| compound | symmetry | theory | remark | energy of mixing from ZnTe and ZnSe in the F-43m structure [meV/atom] |
|---|---|---|---|---|
| ordered ZnTe$_{0.75}$Se$_{0.25}$ | P$\bar{4}$3m, no. 215 | DFT-LDA | doubtful: it includes the strain energy of another functional's geometry | 17.14 |